Task: estimate the DD-RSH-CAM result for a substitutional Al impurity at the Ti site (Al$_{\mathrm{Ti}}$) in tetragonal lead titanate (P4mm) (remark: this method missed its lab check on levels).
Answer: ZPL energy for electron capture by the 0 charge state 3.49 eV, lattice reorganization energy λ (e⁻ capture, initial q = 0) 1.03 eV, ⟨ħω⟩ (e⁻ capture, initial q = 0) 47 meV, lower limit of the Huang-Rhys parameter for electron capture at q = 0 21.8, classical ΔE$_b$ for nonradiative electron capture at charge 0 1.47 eV and photoluminescence peak energy for radiative recombination of a conduction-band electron with the defect in charge state 0 2.46 eV

Q: What does r2SCAN with HSE06 band edges give for an interstitial Ni atom (Ni$_{\mathrm{i}}$) in wurtzite zinc oxide (P6$_3$mc) (remark: a lower state may be missing; a charge may not be stable)?
A: The ZPL for capture of a valence-band hole (initial charge state +1) is 2.08 eV, the structural relaxation energy after a defect of charge +1 captures a hole is 1.71 eV, the average vibrational quantum for hole capture by a center of charge +1 is 16 meV, the Huang–Rhys factor (lower bound) for hole capture in the +1 charge state is 106.9 and the classical hole capture barrier (q = +1) is 0.02 eV.

Task: estimate the DD-RSH-CAM result for a substitutional Sb impurity at the Al site (Sb$_{\mathrm{Al}}$) in ordered Ga$_{0.125}$Al$_{0.875}$N (Cm) (alloy with ordered site occupancy, 4b crystallographic site with 4 adjacent nitrogen atoms, 1.89 Å away on average) (remark: a charge may not be stable).
Answer: ZPL for capture of a valence-band hole (initial charge state +1) 3.75 eV, structural relaxation energy after a defect of charge +1 captures a hole 1.20 eV, average vibrational quantum for hole capture by a center of charge +1 72 meV, Huang–Rhys factor (lower bound) for hole capture in the +1 charge state 16.7, classical hole capture barrier (q = +1) 1.35 eV and emission maximum assuming radiative hole capture by a center of charge +1 2.55 eV

Task: estimate the HSE06 result for a substitutional Sb impurity at the Se site (Sb$_{\mathrm{Se}}$) in cristobalite-like germanium diselenide (I-42d) (remark: not checked against measurements).
Answer: ZPL for capture of a valence-band hole (initial charge state -1) 1.68 eV, structural relaxation energy after a defect of charge -1 captures a hole 0.24 eV, average vibrational quantum for hole capture by a center of charge -1 25 meV, Huang–Rhys factor (lower bound) for hole capture in the -1 charge state 9.6, classical hole capture barrier (q = -1) 2.22 eV and emission maximum assuming radiative hole capture by a center of charge -1 1.45 eV

Q: What does r2SCAN with HSE06 band edges give for an interstitial N atom (N$_{\mathrm{i}}$) in ferroelectric orthorhombic hafnium oxide (remark: a lower state may be missing)?
A: The ZPL energy for electron capture by the 0 charge state is 3.43 eV, the lattice reorganization energy λ (e⁻ capture, initial q = 0) is 1.31 eV and the spectral width of the emission at T = 300 K (e⁻ capture, initial q = 0) is 0.79 eV.

Task: estimate the HSE06 result for a substitutional Zn impurity at the Ge site (Zn$_{\mathrm{Ge}}$) in rutile germanium dioxide (P4$_2$/mnm).
Answer: ZPL energy for electron capture by the -1 charge state 2.78 eV, lattice reorganization energy λ (e⁻ capture, initial q = -1) 0.69 eV, ⟨ħω⟩ (e⁻ capture, initial q = -1) 80 meV, lower limit of the Huang-Rhys parameter for electron capture at q = -1 8.6, classical ΔE$_b$ for nonradiative electron capture at charge -1 1.58 eV and photoluminescence peak energy for radiative recombination of a conduction-band electron with the defect in charge state -1 2.09 eV

Q: What does DD-RSH-CAM give for a substitutional Sn impurity at the Mo site (Sn$_{\mathrm{Mo}}$) in 2H-molybdenum disulfide?
A: The ZPL for capture of a valence-band hole (initial charge state -2) is 0.95 eV, the structural relaxation energy after a defect of charge -2 captures a hole is 0.05 eV, the emission maximum assuming radiative hole capture by a center of charge -2 is 0.90 eV and the 300 K emission peak width (FWHM) for capture of a VBM hole by the -2 charge state is 0.12 eV.

Task: estimate the HSE06 result for K on C's site in 4H-SiC (P63mc) (on the 2b site with 4 Si neighbours at a mean 1.88 Å) (remark: a lower state may be missing).
Answer: ZPL energy for electron capture by the +2 charge state 1.70 eV, lattice reorganization energy λ (e⁻ capture, initial q = +2) 0.22 eV, ⟨ħω⟩ (e⁻ capture, initial q = +2) 85 meV, lower limit of the Huang-Rhys parameter for electron capture at q = +2 2.6, classical ΔE$_b$ for nonradiative electron capture at charge +2 2.50 eV and photoluminescence peak energy for radiative recombination of a conduction-band electron with the defect in charge state +2 1.48 eV

Q: What does r2SCAN with HSE06 band edges give for a substitutional Mo impurity at the Pb site (Mo$_{\mathrm{Pb}}$) in ordered PbZr$_{0.5}$Ti$_{0.5}$O$_3$ (R3m) (substitutional site 3a, coordination number 9 with O ligands, mean bond length at the site 2.77 Å) (remark: a lower state may be missing)?
A: The ZPL energy for electron capture by the +4 charge state is 2.03 eV, the lattice reorganization energy λ (e⁻ capture, initial q = +4) is 0.91 eV, the ⟨ħω⟩ (e⁻ capture, initial q = +4) is 79 meV, the classical ΔE$_b$ for nonradiative electron capture at charge +4 is 0.35 eV and the spectral width of the emission at T = 300 K (e⁻ capture, initial q = +4) is 0.66 eV.

Task: estimate the r2SCAN with HSE06 band edges result for a substitutional Sn impurity at the Al site (Sn$_{\mathrm{Al}}$) in Al$_7$BN$_8$ (Cm) (alloy with ordered site occupancy, 4b crystallographic site with 4 adjacent nitrogen atoms, 1.90 Å away on average) (remark: a charge may not be stable; this method missed its lab check on levels).
Answer: ZPL for capture of a valence-band hole (initial charge state 0) 3.86 eV, structural relaxation energy after a defect of charge 0 captures a hole 1.28 eV, average vibrational quantum for hole capture by a center of charge 0 71 meV, Huang–Rhys factor (lower bound) for hole capture in the 0 charge state 18.0, classical hole capture barrier (q = 0) 1.31 eV and 300 K emission peak width (FWHM) for capture of a VBM hole by the 0 charge state 0.76 eV

Q: What does r2SCAN with HSE06 band edges give for a substitutional Pd impurity (Pd$_{\mathrm{C}}$) in diamond (carbon)?
A: The ZPL energy for electron capture by the +1 charge state is 2.83 eV, the lattice reorganization energy λ (e⁻ capture, initial q = +1) is 0.31 eV, the ⟨ħω⟩ (e⁻ capture, initial q = +1) is 91 meV, the lower limit of the Huang-Rhys parameter for electron capture at q = +1 is 3.5, the classical ΔE$_b$ for nonradiative electron capture at charge +1 is 5.03 eV and the spectral width of the emission at T = 300 K (e⁻ capture, initial q = +1) is 0.41 eV.

Q: What does DD-RSH-CAM give for a substitutional Mg impurity at the Al site (Mg$_{\mathrm{Al}}$) in α-alumina (remark: a lower state may be missing; this method missed its lab check on levels)?
A: The ZPL energy for electron capture by the 0 charge state is 7.86 eV, the lattice reorganization energy λ (e⁻ capture, initial q = 0) is 1.74 eV, the ⟨ħω⟩ (e⁻ capture, initial q = 0) is 75 meV, the lower limit of the Huang-Rhys parameter for electron capture at q = 0 is 23.4, the classical ΔE$_b$ for nonradiative electron capture at charge 0 is 5.38 eV and the photoluminescence peak energy for radiative recombination of a conduction-band electron with the defect in charge state 0 is 6.12 eV.

Task: estimate the r2SCAN+rVV10 with HSE06 band edges result for interstitial Si in monoclinic As2Se3 (P21/c) (remark: a lower state may be missing).
Answer: ZPL energy for electron capture by the +2 charge state 1.20 eV, lattice reorganization energy λ (e⁻ capture, initial q = +2) 0.39 eV, ⟨ħω⟩ (e⁻ capture, initial q = +2) 18 meV, lower limit of the Huang-Rhys parameter for electron capture at q = +2 22.3, classical ΔE$_b$ for nonradiative electron capture at charge +2 0.41 eV and spectral width of the emission at T = 300 K (e⁻ capture, initial q = +2) 0.34 eV

Task: estimate the DD-RSH-CAM result for an interstitial P atom (P$_{\mathrm{i}}$) in zinc-blende Ge$_{0.5}$Si$_{0.5}$ (F-43m) (remark: a lower state may be missing; a charge may not be stable; this method missed its lab check on levels).
Answer: ZPL energy for electron capture by the +1 charge state 0.53 eV, lattice reorganization energy λ (e⁻ capture, initial q = +1) 0.47 eV, ⟨ħω⟩ (e⁻ capture, initial q = +1) 17 meV, lower limit of the Huang-Rhys parameter for electron capture at q = +1 28.5 and classical ΔE$_b$ for nonradiative electron capture at charge +1 0.00 eV

Q: What does HSE06 give for a substitutional Ni impurity at the Si site (Ni$_{\mathrm{Si}}$) in ordered Ge$_{0.25}$Si$_{0.75}$ (P-4m2) (ordered alloy, Wyckoff 1c, site NN: 4 Si, d$_{avg}$ = 2.36 Å) (remark: this method missed its lab check on levels)?
A: The ZPL energy for electron capture by the 0 charge state is 0.49 eV, the lattice reorganization energy λ (e⁻ capture, initial q = 0) is 0.12 eV, the ⟨ħω⟩ (e⁻ capture, initial q = 0) is 32 meV, the lower limit of the Huang-Rhys parameter for electron capture at q = 0 is 3.7, the classical ΔE$_b$ for nonradiative electron capture at charge 0 is 0.29 eV and the photoluminescence peak energy for radiative recombination of a conduction-band electron with the defect in charge state 0 is 0.37 eV.

Task: estimate the DD-RSH-CAM result for a substitutional Na impurity at the Sc site in ordered Sc0.125Al0.875N (#8) (ordered alloy).
Answer: ZPL energy for electron capture by the -1 charge state 3.27 eV, lattice reorganization energy λ (e⁻ capture, initial q = -1) 0.80 eV, ⟨ħω⟩ (e⁻ capture, initial q = -1) 77 meV, lower limit of the Huang-Rhys parameter for electron capture at q = -1 10.3, classical ΔE$_b$ for nonradiative electron capture at charge -1 1.92 eV and photoluminescence peak energy for radiative recombination of a conduction-band electron with the defect in charge state -1 2.47 eV

Task: estimate the HSE06 result for a substitutional Ni impurity at the Mg site (Ni$_{\mathrm{Mg}}$) in MgO (magnesium oxide) (Fm-3m) (remark: this method missed its lab check on levels).
Answer: ZPL for capture of a valence-band hole (initial charge state -1) 5.49 eV, structural relaxation energy after a defect of charge -1 captures a hole 1.38 eV, average vibrational quantum for hole capture by a center of charge -1 72 meV, Huang–Rhys factor (lower bound) for hole capture in the -1 charge state 19.1, classical hole capture barrier (q = -1) 3.05 eV and emission maximum assuming radiative hole capture by a center of charge -1 4.11 eV

Task: estimate the r2SCAN with HSE06 band edges result for Fe on Al's site in zinc-blende AlAs (F-43m) (remark: this method missed its lab check on levels).
Answer: ZPL for capture of a valence-band hole (initial charge state -1) 1.24 eV, structural relaxation energy after a defect of charge -1 captures a hole 0.10 eV and 300 K emission peak width (FWHM) for capture of a VBM hole by the -1 charge state 0.17 eV

Q: What does r2SCAN with HSE06 band edges give for interstitial Ru in Ta3N5 (Cmcm) (remark: a lower state may be missing)?
A: The ZPL for capture of a valence-band hole (initial charge state +1) is 1.27 eV, the structural relaxation energy after a defect of charge +1 captures a hole is 0.75 eV and the 300 K emission peak width (FWHM) for capture of a VBM hole by the +1 charge state is 0.51 eV.

Q: What does r2SCAN with HSE06 band edges give for a substitutional Ta impurity at the B site (Ta$_{\mathrm{B}}$) in zinc-blende boron phosphide (remark: a charge may not be stable)?
A: The ZPL energy for electron capture by the +1 charge state is 1.26 eV.

Task: estimate the r2SCAN with HSE06 band edges result for a substitutional Cu impurity at the Y site (Cu$_{\mathrm{Y}}$) in YAl$_3$N$_4$ (Cm) (alloy with ordered site occupancies) (remark: this method missed its lab check on levels).
Answer: ZPL energy for electron capture by the 0 charge state 1.91 eV, lattice reorganization energy λ (e⁻ capture, initial q = 0) 0.42 eV, ⟨ħω⟩ (e⁻ capture, initial q = 0) 74 meV, lower limit of the Huang-Rhys parameter for electron capture at q = 0 5.7, classical ΔE$_b$ for nonradiative electron capture at charge 0 1.31 eV and spectral width of the emission at T = 300 K (e⁻ capture, initial q = 0) 0.44 eV

Q: What does DD-RSH-CAM give for an interstitial Co atom (Co$_{\mathrm{i}}$) in zinc-blende aluminum phosphide (F-43m) (remark: a lower state may be missing; this method missed its lab check on levels)?
A: The ZPL energy for electron capture by the +2 charge state is 1.56 eV, the lattice reorganization energy λ (e⁻ capture, initial q = +2) is 0.48 eV, the photoluminescence peak energy for radiative recombination of a conduction-band electron with the defect in charge state +2 is 1.07 eV and the spectral width of the emission at T = 300 K (e⁻ capture, initial q = +2) is 0.39 eV.

Task: estimate the HSE06 result for a substitutional Fe impurity at the Zn site (Fe$_{\mathrm{Zn}}$) in sphalerite zinc telluride (remark: this method missed its lab check on levels).
Answer: ZPL for capture of a valence-band hole (initial charge state -1) 1.78 eV, structural relaxation energy after a defect of charge -1 captures a hole 0.17 eV, average vibrational quantum for hole capture by a center of charge -1 18 meV, Huang–Rhys factor (lower bound) for hole capture in the -1 charge state 9.4, classical hole capture barrier (q = -1) 3.73 eV and emission maximum assuming radiative hole capture by a center of charge -1 1.61 eV

Q: What does HSE06 give for a substitutional Ti impurity at the Y site (Ti$_{\mathrm{Y}}$) in YAG (YAG) (remark: this method missed its lab check on levels)?
A: The ZPL energy for electron capture by the +1 charge state is 3.34 eV, the lattice reorganization energy λ (e⁻ capture, initial q = +1) is 1.21 eV, the ⟨ħω⟩ (e⁻ capture, initial q = +1) is 74 meV, the lower limit of the Huang-Rhys parameter for electron capture at q = +1 is 16.3, the classical ΔE$_b$ for nonradiative electron capture at charge +1 is 0.94 eV and the photoluminescence peak energy for radiative recombination of a conduction-band electron with the defect in charge state +1 is 2.13 eV.

Task: estimate the HSE06 result for an interstitial Mo atom (Mo$_{\mathrm{i}}$) in anatase (titanium dioxide) (remark: a lower state may be missing; an unsure finite-size correction; this method missed its lab check on levels).
Answer: ZPL for capture of a valence-band hole (initial charge state +5) 1.85 eV, structural relaxation energy after a defect of charge +5 captures a hole 0.88 eV, average vibrational quantum for hole capture by a center of charge +5 82 meV, Huang–Rhys factor (lower bound) for hole capture in the +5 charge state 10.7, classical hole capture barrier (q = +5) 0.26 eV and emission maximum assuming radiative hole capture by a center of charge +5 0.96 eV

Task: estimate the r2SCAN with HSE06 band edges result for a substitutional La impurity at the Si site (La$_{\mathrm{Si}}$) in Si$_2$ON$_2$ (disilicon dinitride oxide) (Cmc2$_1$) (remark: the carriers may be the host's own; this method missed its lab check on levels).
Answer: ZPL energy for electron capture by the 0 charge state 4.56 eV, lattice reorganization energy λ (e⁻ capture, initial q = 0) 1.58 eV, ⟨ħω⟩ (e⁻ capture, initial q = 0) 75 meV, classical ΔE$_b$ for nonradiative electron capture at charge 0 1.41 eV and spectral width of the emission at T = 300 K (e⁻ capture, initial q = 0) 0.86 eV

Q: What does HSE06 give for Au on Ga's site in zinc-blende GaAs (F-43m)?
A: The ZPL for capture of a valence-band hole (initial charge state -2) is 0.81 eV, the structural relaxation energy after a defect of charge -2 captures a hole is 0.13 eV, the average vibrational quantum for hole capture by a center of charge -2 is 24 meV, the Huang–Rhys factor (lower bound) for hole capture in the -2 charge state is 5.4, the classical hole capture barrier (q = -2) is 0.86 eV and the emission maximum assuming radiative hole capture by a center of charge -2 is 0.67 eV.

Task: estimate the r2SCAN with HSE06 band edges result for interstitial C in monoclinic ZrO2 (P21/c) (remark: a lower state may be missing; a charge may not be stable).
Answer: ZPL for capture of a valence-band hole (initial charge state +1) 3.45 eV, structural relaxation energy after a defect of charge +1 captures a hole 1.46 eV, average vibrational quantum for hole capture by a center of charge +1 77 meV, Huang–Rhys factor (lower bound) for hole capture in the +1 charge state 19.0, classical hole capture barrier (q = +1) 0.68 eV and 300 K emission peak width (FWHM) for capture of a VBM hole by the +1 charge state 0.83 eV

Task: estimate the r2SCAN with HSE06 band edges result for a substitutional As impurity at the F site (As$_{\mathrm{F}}$) in rhombohedral aluminum fluoride.
Answer: ZPL for capture of a valence-band hole (initial charge state 0) 5.45 eV, structural relaxation energy after a defect of charge 0 captures a hole 1.48 eV, average vibrational quantum for hole capture by a center of charge 0 63 meV, Huang–Rhys factor (lower bound) for hole capture in the 0 charge state 23.3, classical hole capture barrier (q = 0) 2.67 eV and 300 K emission peak width (FWHM) for capture of a VBM hole by the 0 charge state 0.79 eV

Q: What does r2SCAN with HSE06 band edges + a polaron self-interaction correction give for Ca on Al's site in InAl7N8 (Cm) (an ordered alloy, on the 2a site with 4 N neighbours at a mean 1.91 Å) (remark: this method missed its lab check on levels)?
A: The ZPL energy for electron capture by the 0 charge state is 3.35 eV, the lattice reorganization energy λ (e⁻ capture, initial q = 0) is 0.61 eV, the ⟨ħω⟩ (e⁻ capture, initial q = 0) is 69 meV, the lower limit of the Huang-Rhys parameter for electron capture at q = 0 is 8.8, the classical ΔE$_b$ for nonradiative electron capture at charge 0 is 3.05 eV and the spectral width of the emission at T = 300 K (e⁻ capture, initial q = 0) is 0.52 eV.

Task: estimate the r2SCAN+rVV10 with HSE06 band edges result for a substitutional La impurity at the B site (La$_{\mathrm{B}}$) in h-boron nitride (P6$_3$/mmc) (remark: the carriers may be the host's own).
Answer: ZPL energy for electron capture by the +1 charge state 4.52 eV, lattice reorganization energy λ (e⁻ capture, initial q = +1) 0.64 eV, ⟨ħω⟩ (e⁻ capture, initial q = +1) 104 meV, classical ΔE$_b$ for nonradiative electron capture at charge +1 5.94 eV and spectral width of the emission at T = 300 K (e⁻ capture, initial q = +1) 0.62 eV

Task: estimate the HSE06 result for B on Cu's site in Cu2O (Pn-3m).
Answer: ZPL energy for electron capture by the +1 charge state 1.54 eV, lattice reorganization energy λ (e⁻ capture, initial q = +1) 0.86 eV, ⟨ħω⟩ (e⁻ capture, initial q = +1) 29 meV, classical ΔE$_b$ for nonradiative electron capture at charge +1 0.14 eV, photoluminescence peak energy for radiative recombination of a conduction-band electron with the defect in charge state +1 0.68 eV and spectral width of the emission at T = 300 K (e⁻ capture, initial q = +1) 0.52 eV